Simulation summary

At the TASK level, W_Ga accompanied by added H near the interface of an a-SiO₂ layer on a-InGaZnO₄ (model #2) (1.8 Å into the amorphous InGaZnO4 from interface 1) (remark: one site in one model; a metastable level in HSE06; the glass itself may hold the carrier; the passivant doesn't stay bonded at the defect; includes a wider rearrangement of the stack; an unsure charge correction; not checked against measurements) shows a (+3/+2) charge transition level above the a-InGaZnO₄ VBM of 1.80 eV.